{"compound": "CrSi2-type TaGe2", "measured": "density = 11.392 g/cm³ (CrSi2 type, X-ray density)", "method": "r2SCAN meta-GGA", "density [g/cm³]": 11.21, "states at Fermi level [per eV per atom]": 0.388}
{"compound": "CuAl3PN5", "space_group": "P21", "method": "r2SCAN+rVV10", "density [g/cm³]": 4.06, "energy above competing phases [meV/atom]": 16, "cohesive energy [eV/atom]": 5.45}
{"compound": "Tb6ThSe8", "space_group": "C2/m", "method": "r2SCAN meta-GGA", "density [g/cm³]": 7.83, "energy above competing phases [meV/atom]": 13, "states at Fermi level [per eV per atom]": 0.46}
{"compound": "LiCoP2O7", "space_group": "C2", "method": "r2SCAN+U", "density [g/cm³]": 3.49, "energy above competing phases [meV/atom]": 15}
{"compound": "La2O2(O2)", "space_group": "P21/c", "method": "r2SCAN meta-GGA", "density [g/cm³]": 6.15, "cohesive energy [eV/atom]": 6.31}
{"compound": "CuMgZn8S9Cl", "space_group": "Pmc21", "method": "r2SCAN+rVV10", "density [g/cm³]": 3.94, "cohesive energy [eV/atom]": 3.41}
{"compound": "Na4Ni7O16", "space_group": "P-1", "method": "r2SCAN+U", "density [g/cm³]": 4.30, "energy above competing phases [meV/atom]": 57}
{"compound": "TaAsS2", "space_group": "P-3m1", "method": "r2SCAN meta-GGA", "density [g/cm³]": 6.12, "energy above competing phases [meV/atom]": 16, "cohesive energy [eV/atom]": 5.07, "states at Fermi level [per eV per atom]": 0.52}